Relaxed structures from a DFT study of Al(iPr-amd)Cl adsorbed on Al-terminated Ni2Al3(10-11)

They can include metastable forms and reference structures, such as a clean host or a free molecule. Learned potentials proposed many of the starting structures, and made any amorphous part.

A slab (Al97C8ClH17N2Ni48), relaxed in rev-vdW-DF2 with the first 80 atoms held:
173
Lattice="14.4624 0 0 -5.5086 13.3723 0 0 0 27.5" pbc="T T F"
Al 3.022 0.398 6
Al 11.372 2.069 6
Al 5.26 3.741 6
Al -0.852 5.412 6
Al 7.498 7.084 6
Al 1.386 8.755 6
Al 9.737 10.427 6
Al 3.625 12.099 6
Al 5.679 1.039 6.108
Al 8.526 1.554 6.054
Al -0.432 2.711 6.108
Al 2.414 3.226 6.054
Al 7.918 4.382 6.108
Al 10.764 4.897 6.054
Al 1.806 6.054 6.108
Al 4.652 6.569 6.054
Al 10.156 7.725 6.108
Al -1.46 8.24 6.054
Al 4.044 9.397 6.108
Al 6.891 9.912 6.054
Al -2.068 11.068 6.108
Al 0.779 11.583 6.054
Al 6.283 12.74 6.108
Al -5.333 13.255 6.054
Ni 1.365 1.507 7.418
Ni 9.716 3.178 7.418
Ni 3.604 4.85 7.418
Ni -2.508 6.521 7.418
Ni 5.842 8.193 7.418
Ni -0.27 9.864 7.418
Ni 8.081 11.536 7.418
Ni 1.969 13.207 7.418
Ni 10.133 0.478 7.528
Ni 4.022 2.149 7.528
Ni 12.372 3.821 7.528
Ni 6.26 5.492 7.528
Ni 0.148 7.164 7.528
Ni 8.498 8.835 7.528
Ni 2.386 10.507 7.528
Ni -3.725 12.178 7.528
Al 5.819 0.945 8.839
Al -0.292 2.617 8.839
Al 8.058 4.288 8.839
Al 1.946 5.96 8.839
Al 10.296 7.631 8.839
Al 4.184 9.303 8.839
Al -1.928 10.974 8.839
Al 6.423 12.646 8.839
Al 2.973 0.43 8.892
Al 8.477 1.587 8.946
Al 11.324 2.102 8.892
Al 2.365 3.258 8.946
Al 5.212 3.773 8.892
Al 10.716 4.929 8.946
Al -0.9 5.445 8.892
Al 4.604 6.601 8.946
Al 7.45 7.116 8.892
Al -1.508 8.273 8.946
Al 1.338 8.788 8.892
Al 6.843 9.944 8.946
Al 9.689 10.459 8.892
Al 0.73 11.616 8.946
Al 3.577 12.131 8.892
Al -5.381 13.287 8.946
Ni 10.275 0.383 10.257
Ni 4.163 2.054 10.257
Ni 12.514 3.726 10.257
Ni 6.402 5.397 10.257
Ni 0.29 7.069 10.257
Ni 8.64 8.74 10.257
Ni 2.529 10.412 10.257
Ni -3.583 12.083 10.257
Ni 12.932 1.025 10.366
Ni 6.82 2.696 10.366
Ni 0.708 4.368 10.366
Ni 9.058 6.04 10.366
Ni 2.946 7.711 10.366
Ni -3.166 9.383 10.366
Ni 5.185 11.054 10.366
Ni -0.927 12.726 10.366
Al 8.614 1.51 11.637
Al 10.838 4.832 11.632
Al 6.948 9.85 11.643
Al 0.85 11.528 11.648
Al 5.805 0.956 11.7
Al -0.294 2.638 11.713
Al 2.499 3.2 11.65
Al 8.018 4.316 11.744
Al 4.75 6.504 11.685
Al 7.419 7.15 11.745
Al 10.276 7.639 11.699
Al -1.381 8.189 11.651
Al -1.972 11.006 11.719
Al 6.389 12.648 11.728
Al -5.251 13.199 11.661
Al 2.934 0.473 11.777
Al 11.301 2.119 11.791
Al 5.173 3.787 11.759
Al -0.955 5.461 11.761
Al 1.887 6.001 11.782
Al 1.289 8.822 11.75
Al 4.129 9.34 11.775
Al 9.633 10.48 11.773
Al 3.537 12.174 11.761
Ni 13.095 0.917 13.194
Ni 7.019 2.564 13.197
Ni 9.268 5.898 13.198
Ni 3.119 7.596 13.15
Ni -3.028 9.283 13.171
Ni -0.383 9.929 13.214
Ni -0.769 12.622 13.197
Ni 1.276 1.579 13.299
Ni 9.66 3.215 13.284
Ni 0.941 4.28 13.291
Ni 3.562 4.916 13.262
Ni -2.593 6.599 13.267
Ni 5.769 8.218 13.25
Ni 5.359 10.877 13.294
Ni 7.985 11.592 13.293
Ni 1.861 13.254 13.272
Al 5.554 1.139 14.437
Al 8.826 1.308 14.404
Al -0.561 2.841 14.429
Al 2.799 3.011 14.392
Al 5.367 3.838 14.44
Al 11.151 4.687 14.387
Al -0.701 5.593 14.429
Al 7.465 6.956 14.409
Al 10.023 7.802 14.439
Al 1.335 8.728 14.395
Al 7.236 9.64 14.379
Al 3.554 11.946 14.435
Al 2.994 0.335 14.489
Al 11.388 2.034 14.524
Al 7.951 4.364 14.53
Al -1.3 8.168 14.485
Al 9.782 10.475 14.488
Al -2.079 11.071 14.514
Al 0.968 11.399 14.461
Al 6.161 12.782 14.469
Al -5.133 13.121 14.461
Al 4.8 6.492 14.61
Al 4.086 9.239 14.731
Al 2.021 6.052 14.767
C 4.171 6.969 16.522
H 1.033 4.172 16.596
N 3.979 8.513 16.622
N 2.718 6.417 16.678
Al 2.025 8.238 16.757
H 6.314 10.211 16.782
H 6.211 6.609 17.132
H 4.142 11.267 17.095
H 6.693 8.556 17.343
H 5.125 5.289 17.487
C 5.195 6.386 17.492
H 3.248 4.577 17.561
C 1.121 4.714 17.55
H 0.315 5.466 17.596
C 6.137 9.469 17.584
C 2.49 5.365 17.724
C 4.632 9.249 17.758
C 3.97 10.613 17.966
H 2.888 10.54 18.14
H 0.951 3.988 18.36
H 5.133 6.724 18.537
Cl 0.899 8.814 18.508
H 6.565 9.896 18.505
H 4.466 8.658 18.678
H 4.419 11.108 18.84
C 2.59 5.865 19.175
H 3.406 6.575 19.34
H 1.657 6.361 19.474
H 2.753 5.006 19.843

A slab (Al97C8ClH17N2Ni48), relaxed in rev-vdW-DF2 with the first 80 atoms held:
173
Lattice="14.4624 0 0 -5.5086 13.3723 0 0 0 27.5" pbc="T T F"
Al 3.022 0.398 6
Al 11.372 2.069 6
Al 5.26 3.741 6
Al -0.852 5.412 6
Al 7.498 7.084 6
Al 1.386 8.755 6
Al 9.737 10.427 6
Al 3.625 12.099 6
Al 5.679 1.039 6.108
Al 8.526 1.554 6.054
Al -0.432 2.711 6.108
Al 2.414 3.226 6.054
Al 7.918 4.382 6.108
Al 10.764 4.897 6.054
Al 1.806 6.054 6.108
Al 4.652 6.569 6.054
Al 10.156 7.725 6.108
Al -1.46 8.24 6.054
Al 4.044 9.397 6.108
Al 6.891 9.912 6.054
Al -2.068 11.068 6.108
Al 0.779 11.583 6.054
Al 6.283 12.74 6.108
Al -5.333 13.255 6.054
Ni 1.365 1.507 7.418
Ni 9.716 3.178 7.418
Ni 3.604 4.85 7.418
Ni -2.508 6.521 7.418
Ni 5.842 8.193 7.418
Ni -0.27 9.864 7.418
Ni 8.081 11.536 7.418
Ni 1.969 13.207 7.418
Ni 10.133 0.478 7.528
Ni 4.022 2.149 7.528
Ni 12.372 3.821 7.528
Ni 6.26 5.492 7.528
Ni 0.148 7.164 7.528
Ni 8.498 8.835 7.528
Ni 2.386 10.507 7.528
Ni -3.725 12.178 7.528
Al 5.819 0.945 8.839
Al -0.292 2.617 8.839
Al 8.058 4.288 8.839
Al 1.946 5.96 8.839
Al 10.296 7.631 8.839
Al 4.184 9.303 8.839
Al -1.928 10.974 8.839
Al 6.423 12.646 8.839
Al 2.973 0.43 8.892
Al 8.477 1.587 8.946
Al 11.324 2.102 8.892
Al 2.365 3.258 8.946
Al 5.212 3.773 8.892
Al 10.716 4.929 8.946
Al -0.9 5.445 8.892
Al 4.604 6.601 8.946
Al 7.45 7.116 8.892
Al -1.508 8.273 8.946
Al 1.338 8.788 8.892
Al 6.843 9.944 8.946
Al 9.689 10.459 8.892
Al 0.73 11.616 8.946
Al 3.577 12.131 8.892
Al -5.381 13.287 8.946
Ni 10.275 0.383 10.257
Ni 4.163 2.054 10.257
Ni 12.514 3.726 10.257
Ni 6.402 5.397 10.257
Ni 0.29 7.069 10.257
Ni 8.64 8.74 10.257
Ni 2.529 10.412 10.257
Ni -3.583 12.083 10.257
Ni 12.932 1.025 10.366
Ni 6.82 2.696 10.366
Ni 0.708 4.368 10.366
Ni 9.058 6.04 10.366
Ni 2.946 7.711 10.366
Ni -3.166 9.383 10.366
Ni 5.185 11.054 10.366
Ni -0.927 12.726 10.366
Al 2.491 3.174 11.647
Al 10.841 4.849 11.636
Al 4.729 6.517 11.647
Al -1.36 8.174 11.643
Al 0.853 11.53 11.637
Al 5.792 0.96 11.705
Al 8.607 1.5 11.666
Al -0.296 2.606 11.699
Al 8.034 4.309 11.705
Al 1.91 5.984 11.741
Al 10.26 7.646 11.719
Al 4.193 9.31 11.698
Al 6.997 9.869 11.706
Al 9.639 10.492 11.743
Al -1.955 11.002 11.719
Al -5.253 13.173 11.706
Al 2.925 0.47 11.765
Al 11.281 2.145 11.756
Al 5.177 3.796 11.787
Al -0.933 5.452 11.781
Al 7.395 7.145 11.766
Al 1.319 8.815 11.781
Al 3.52 12.154 11.755
Al 6.378 12.676 11.755
Ni -2.975 9.255 13.122
Ni 13.07 0.9 13.216
Ni 6.966 2.599 13.202
Ni 0.893 4.24 13.217
Ni 9.253 5.925 13.21
Ni 3.135 7.589 13.216
Ni 5.353 10.974 13.215
Ni 8.003 11.587 13.217
Ni -0.747 12.59 13.21
Ni 1.219 1.517 13.338
Ni 9.599 3.252 13.264
Ni 3.533 4.897 13.287
Ni -2.573 6.561 13.271
Ni 5.776 8.324 13.337
Ni -0.331 9.909 13.271
Ni 1.856 13.287 13.264
Al 2.902 0.231 14.435
Al 5.512 1.101 14.442
Al 11.282 1.967 14.426
Al -0.615 2.804 14.394
Al 2.712 2.967 14.396
Al 7.797 4.514 14.442
Al 11.1 4.656 14.399
Al 5.004 6.392 14.397
Al 7.608 7.259 14.436
Al 3.889 9.53 14.394
Al 9.789 10.39 14.402
Al 1.13 11.365 14.399
Al 3.686 12.221 14.425
Al 8.679 1.452 14.488
Al 5.269 3.735 14.518
Al -0.786 5.46 14.492
Al 1.801 6.057 14.52
Al 10.182 7.758 14.506
Al -1.263 8.109 14.454
Al 1.368 8.677 14.492
Al -2.089 11.033 14.505
Al 7.016 9.958 14.741
Al 6.333 12.707 14.665
Al -5.326 13.118 14.741
N 7.143 10.673 16.627
C 7.03 12.24 16.565
N 8.525 12.726 16.627
H 0.168 2.223 16.793
H 4.706 9.046 16.786
Al 9.096 10.849 16.784
H 1.996 0.736 17.034
H 6.762 7.904 17.035
H 12.957 1.856 17.279
H 4.416 10.731 17.282
H 11.634 0.531 17.601
C -0.455 1.733 17.567
C 4.925 9.802 17.564
H 5.149 12.455 17.599
C -0.014 0.276 17.744
C 6.441 9.941 17.742
C 6.182 12.811 17.689
C 1.509 0.275 17.909
C 7.013 8.53 17.908
H 8.101 8.521 18.045
H -3.585 12.643 18.053
H -0.289 2.293 18.501
H 4.469 9.433 18.496
H 6.639 10.49 18.677
H 6.536 12.572 18.707
H 8.506 13.257 18.678
H 1.778 0.878 18.79
H 6.559 8.056 18.792
Cl 9.823 10.357 18.768

A slab (Al97C8ClH17N2Ni48), relaxed in rev-vdW-DF2 with the first 80 atoms held:
173
Lattice="14.4624 0 0 -5.5086 13.3723 0 0 0 27.5" pbc="T T F"
Al 3.022 0.398 6
Al 11.372 2.069 6
Al 5.26 3.741 6
Al -0.852 5.412 6
Al 7.498 7.084 6
Al 1.386 8.755 6
Al 9.737 10.427 6
Al 3.625 12.099 6
Al 5.679 1.039 6.107
Al 8.526 1.554 6.054
Al -0.432 2.711 6.107
Al 2.414 3.226 6.054
Al 7.918 4.382 6.107
Al 10.764 4.897 6.054
Al 1.806 6.054 6.107
Al 4.652 6.569 6.054
Al 10.156 7.725 6.107
Al -1.46 8.24 6.054
Al 4.044 9.397 6.107
Al 6.891 9.912 6.054
Al -2.068 11.068 6.107
Al 0.779 11.583 6.054
Al 6.283 12.74 6.107
Al -5.333 13.255 6.054
Ni 1.365 1.507 7.418
Ni 9.716 3.178 7.418
Ni 3.604 4.85 7.418
Ni -2.508 6.521 7.418
Ni 5.842 8.193 7.418
Ni -0.27 9.864 7.418
Ni 8.081 11.536 7.418
Ni 1.969 13.207 7.418
Ni 10.133 0.478 7.528
Ni 4.022 2.149 7.528
Ni 12.372 3.821 7.528
Ni 6.26 5.492 7.528
Ni 0.148 7.164 7.528
Ni 8.498 8.835 7.528
Ni 2.386 10.507 7.528
Ni -3.725 12.178 7.528
Al 5.819 0.945 8.839
Al -0.292 2.617 8.839
Al 8.058 4.288 8.839
Al 1.946 5.96 8.839
Al 10.296 7.631 8.839
Al 4.184 9.303 8.839
Al -1.928 10.974 8.839
Al 6.423 12.646 8.839
Al 2.973 0.43 8.892
Al 8.477 1.587 8.946
Al 11.324 2.102 8.892
Al 2.365 3.258 8.946
Al 5.212 3.773 8.892
Al 10.716 4.929 8.946
Al -0.9 5.445 8.892
Al 4.604 6.601 8.946
Al 7.45 7.116 8.892
Al -1.508 8.273 8.946
Al 1.338 8.788 8.892
Al 6.843 9.944 8.946
Al 9.689 10.459 8.892
Al 0.73 11.616 8.946
Al 3.577 12.131 8.892
Al -5.381 13.287 8.946
Ni 10.275 0.383 10.257
Ni 4.163 2.054 10.257
Ni 12.514 3.726 10.257
Ni 6.402 5.397 10.257
Ni 0.29 7.069 10.257
Ni 8.64 8.74 10.257
Ni 2.529 10.412 10.257
Ni -3.583 12.083 10.257
Ni 12.932 1.025 10.366
Ni 6.82 2.696 10.366
Ni 0.708 4.368 10.366
Ni 9.058 6.04 10.366
Ni 2.946 7.711 10.366
Ni -3.166 9.383 10.366
Ni 5.185 11.054 10.366
Ni -0.927 12.726 10.366
Al 8.612 1.5 11.642
Al 2.506 3.171 11.638
Al 10.847 4.851 11.643
Al 4.736 6.509 11.631
Al 6.974 9.858 11.647
Al 0.854 11.513 11.647
Al -5.256 13.205 11.645
Al 5.793 0.965 11.721
Al -0.307 2.63 11.704
Al 8.036 4.3 11.715
Al 1.913 5.986 11.726
Al 10.261 7.648 11.72
Al -1.36 8.172 11.705
Al 4.159 9.318 11.715
Al -1.923 10.971 11.686
Al 6.396 12.67 11.718
Al 2.933 0.451 11.777
Al 11.295 2.129 11.79
Al 5.191 3.789 11.764
Al -0.945 5.463 11.785
Al 7.413 7.138 11.771
Al 1.306 8.806 11.835
Al 9.642 10.497 11.763
Al 3.539 12.153 11.779
Ni 13.118 0.922 13.226
Ni 7.013 2.565 13.209
Ni 0.906 4.277 13.188
Ni 3.568 4.878 13.216
Ni 9.225 5.913 13.181
Ni 3.127 7.573 13.203
Ni -3.044 9.291 13.159
Ni 5.349 10.938 13.193
Ni -0.756 12.622 13.174
Ni 1.276 1.57 13.273
Ni 9.644 3.243 13.289
Ni -2.586 6.619 13.289
Ni 5.768 8.248 13.26
Ni -0.393 9.867 13.336
Ni 7.978 11.605 13.277
Ni 1.885 13.247 13.276
Al 8.824 1.348 14.415
Al -0.516 2.843 14.435
Al 2.658 3.071 14.427
Al 11.083 4.742 14.416
Al 4.948 6.374 14.403
Al 7.108 9.754 14.444
Al -2.205 11.175 14.381
Al 1.002 11.39 14.421
Al -5.026 13.055 14.415
Al 3.061 0.437 14.493
Al 5.643 1.059 14.497
Al 11.403 2.082 14.514
Al 5.275 3.699 14.48
Al 7.844 4.435 14.468
Al -0.744 5.57 14.47
Al 7.527 7.089 14.48
Al 10.083 7.737 14.493
Al 3.986 9.405 14.481
Al 9.697 10.381 14.466
Al 3.612 12.04 14.496
Al 6.181 12.804 14.469
Al 1.951 5.977 14.57
Al 1.397 8.704 14.611
Al -1.541 8.253 14.735
Al 0.371 7.17 16.455
H -0.852 10.343 16.534
N -1.387 8.358 16.744
Cl 2.278 5.725 16.933
H -3.361 10.235 17.118
H -1.514 3.852 17.347
C -1.242 9.724 17.366
H 0.236 3.949 17.67
C -1.801 7.366 17.651
N -0.847 6.487 17.848
H 10.623 8.017 17.768
C -2.55 10.354 17.853
H -2.395 11.434 18
C -0.761 4.019 18.13
H 10.87 6.297 18.134
H 0.775 9.359 18.127
C 11.293 7.305 18.26
C -0.196 9.74 18.483
C -0.957 5.374 18.805
H -2.876 9.931 18.814
H -0.043 10.773 18.83
H -0.854 3.219 18.879
H -1.967 5.398 19.245
H 11.315 7.519 19.343
H -0.518 9.14 19.35
H 1.084 5.594 19.532
C 0.059 5.61 19.928
H -0.11 6.58 20.418
H -0.033 4.818 20.684

A slab (Al97C8ClH17N2Ni48), relaxed in rev-vdW-DF2 with the first 80 atoms held:
173
Lattice="14.4624 0 0 -5.5086 13.3723 0 0 0 27.5" pbc="T T F"
Al 3.022 0.398 6
Al 11.372 2.069 6
Al 5.26 3.741 6
Al -0.852 5.412 6
Al 7.498 7.084 6
Al 1.386 8.755 6
Al 9.737 10.427 6
Al 3.625 12.099 6
Al 5.679 1.039 6.107
Al 8.526 1.554 6.054
Al -0.432 2.711 6.107
Al 2.414 3.226 6.054
Al 7.918 4.382 6.107
Al 10.764 4.897 6.054
Al 1.806 6.054 6.107
Al 4.652 6.569 6.054
Al 10.156 7.725 6.107
Al -1.46 8.24 6.054
Al 4.044 9.397 6.107
Al 6.891 9.912 6.054
Al -2.068 11.068 6.107
Al 0.779 11.583 6.054
Al 6.283 12.74 6.107
Al -5.333 13.255 6.054
Ni 1.365 1.507 7.418
Ni 9.716 3.178 7.418
Ni 3.604 4.85 7.418
Ni -2.508 6.521 7.418
Ni 5.842 8.193 7.418
Ni -0.27 9.864 7.418
Ni 8.081 11.536 7.418
Ni 1.969 13.207 7.418
Ni 10.133 0.478 7.528
Ni 4.022 2.149 7.528
Ni 12.372 3.821 7.528
Ni 6.26 5.492 7.528
Ni 0.148 7.164 7.528
Ni 8.498 8.835 7.528
Ni 2.386 10.507 7.528
Ni -3.725 12.178 7.528
Al 5.819 0.945 8.839
Al -0.292 2.617 8.839
Al 8.058 4.288 8.839
Al 1.946 5.96 8.839
Al 10.296 7.631 8.839
Al 4.184 9.303 8.839
Al -1.928 10.974 8.839
Al 6.423 12.646 8.839
Al 2.973 0.43 8.892
Al 8.477 1.587 8.946
Al 11.324 2.102 8.892
Al 2.365 3.258 8.946
Al 5.212 3.773 8.892
Al 10.716 4.929 8.946
Al -0.9 5.445 8.892
Al 4.604 6.601 8.946
Al 7.45 7.116 8.892
Al -1.508 8.273 8.946
Al 1.338 8.788 8.892
Al 6.843 9.944 8.946
Al 9.689 10.459 8.892
Al 0.73 11.616 8.946
Al 3.577 12.131 8.892
Al -5.381 13.287 8.946
Ni 10.275 0.383 10.257
Ni 4.163 2.054 10.257
Ni 12.514 3.726 10.257
Ni 6.402 5.397 10.257
Ni 0.29 7.069 10.257
Ni 8.64 8.74 10.257
Ni 2.529 10.412 10.257
Ni -3.583 12.083 10.257
Ni 12.932 1.025 10.366
Ni 6.82 2.696 10.366
Ni 0.708 4.368 10.366
Ni 9.058 6.04 10.366
Ni 2.946 7.711 10.366
Ni -3.166 9.383 10.366
Ni 5.185 11.054 10.366
Ni -0.927 12.726 10.366
Al 8.61 1.498 11.648
Al 2.501 3.177 11.643
Al 10.841 4.85 11.643
Al 4.731 6.506 11.642
Al 6.976 9.859 11.65
Al 0.853 11.53 11.643
Al -5.252 13.197 11.65
Al 5.79 0.966 11.723
Al -0.308 2.629 11.704
Al 8.028 4.308 11.724
Al 10.267 7.651 11.72
Al -1.366 8.178 11.68
Al 4.169 9.312 11.702
Al -1.956 10.994 11.719
Al 6.392 12.667 11.725
Al 2.935 0.457 11.779
Al 11.292 2.128 11.785
Al 5.185 3.791 11.773
Al -0.956 5.457 11.764
Al 1.871 6.01 11.781
Al 7.411 7.141 11.779
Al 1.307 8.834 11.767
Al 9.655 10.482 11.78
Al 3.54 12.15 11.784
Ni 13.11 0.909 13.204
Ni 7 2.576 13.196
Ni 0.897 4.26 13.18
Ni 3.544 4.89 13.25
Ni 9.227 5.917 13.202
Ni 3.119 7.579 13.176
Ni -2.994 9.268 13.207
Ni 5.36 10.934 13.203
Ni -0.75 12.617 13.201
Ni 1.277 1.568 13.281
Ni 9.64 3.241 13.286
Ni -2.588 6.607 13.271
Ni 5.753 8.251 13.28
Ni -0.378 9.908 13.268
Ni 7.999 11.591 13.276
Ni 1.882 13.255 13.285
Al 8.78 1.385 14.435
Al -0.537 2.818 14.432
Al 2.667 3.059 14.44
Al 11.105 4.717 14.4
Al -0.755 5.506 14.444
Al 4.903 6.398 14.438
Al 3.908 9.453 14.427
Al 7.149 9.736 14.44
Al 1.072 11.342 14.402
Al -5.071 13.082 14.44
Al 3.039 0.394 14.49
Al 5.623 1.078 14.491
Al 11.384 2.047 14.5
Al 5.285 3.724 14.491
Al 7.86 4.42 14.491
Al 7.509 7.07 14.491
Al 10.095 7.753 14.488
Al 1.344 8.64 14.45
Al 9.755 10.414 14.491
Al -2.117 11.116 14.486
Al 3.649 12.096 14.498
Al 6.23 12.775 14.492
Al -1.32 8.15 14.618
Al 1.915 5.984 14.674
Al 0.659 6.899 16.766
Cl -1.337 8.175 17
H 3.93 8.293 17
H 0.573 3.329 17.065
H -1.745 4.523 17.269
H 2.027 10.049 17.309
C 4.013 8.24 18.1
C 0.594 3.278 18.168
N 0.439 5.727 18.318
N 1.657 7.558 18.307
C -1.64 4.457 18.364
H 4.367 7.23 18.358
H 4.771 8.971 18.422
C 2.161 9.943 18.398
H 0.133 2.327 18.475
H 1.649 3.278 18.483
H 12.345 3.522 18.693
C 2.649 8.534 18.735
H 2.892 10.698 18.723
C -0.161 4.476 18.755
H -2.175 5.307 18.812
H 1.196 10.15 18.883
C 1.312 6.469 19.007
H 2.76 8.469 19.833
H -0.105 4.415 19.857
H 2.964 6.097 20.321
C 1.866 6.143 20.363
H 1.494 5.184 20.736
H 1.596 6.927 21.085
